HfTa2Te6 (hafnium tantalum telluride) in C2/m by r2SCAN+rVV10 -> calculated band gap 0.00 eV
LiTaS3 (lithium tantalum sulfide) in C2/m by r2SCAN -> volume 20.1 Å³/atom
CaCoRuC2 (calcium cobalt ruthenium carbide) in I-4m2 by r2SCAN -> elastic constant (C11) 290 GPa, elastic constant (C12) 144 GPa, elastic constant (C13) 54.5 GPa, elastic constant (C33) 174 GPa, elastic constant (C44) 11.9 GPa, elastic constant (C66) 178 GPa
Cl1 Cu6 O8 Pa1 in Fm-3m by r2SCAN -> nearest neighbours (Cu–O) 1.94 Å, nearest neighbours (Pa–O) 2.29 Å, nearest neighbours (Cu–Cl) 3.29 Å
Na2LiGaSb2 (sodium lithium gallium antimonide) in Ibam by r2SCAN+rVV10 -> volume 25.0 Å³/atom
C10H18FN7STe in P-1 by r2SCAN+rVV10 -> nearest neighbours (C–H) 1.09 Å, nearest neighbours (C–N) 1.16 Å, nearest neighbours (N–S) 1.63 Å, nearest neighbours (N–Te) 2.01 Å, nearest neighbours (Te–F) 2.14 Å
RbNa2LiH4 (rubidium sodium lithium hydride) in Cmcm by HSE06 -> calculated band gap 4.70 eV
La3ZnAl3Ge2 (lanthanum zinc aluminum germanide) in P-62m by r2SCAN -> resistivity times mean free path along worst axis 53.8 ×10⁻¹⁶ Ω m²